First-principles data

| Crystal | Case | Method | Remark | Result |
|---|---|---|---|---|
| the reaction Al(CH3)* → Al* + CH3* on Al-terminated Al3Ta(110) precovered with 17.2 Al per nm² | 1.4 nm² cell | r²SCAN+rVV10//rev-vdW-DF2 | the same calculation in rev-vdW-DF2 missed its lab check on clean surfaces' barriers; the surface itself rearranges; the saddle has no imaginary mode on a rigid slab | reverse activation barrier from the separately adsorbed products 0.00 eV |
| zinc and molybdenum co-doped ZrO2, monoclinic P21/c polymorph, 6.25% and 6.25% of cation sites respectively | no applied stress, one SQS realization with cell contents Zr28Zn2Mo2O64 | LDA | - | tr(ε^S)/3 (static, relative) 21.5; smallest principal static relative permittivity, strain-clamped 17.5; intermediate principal static κ at fixed strain 22.7; largest principal static dielectric constant at fixed strain 24.3 |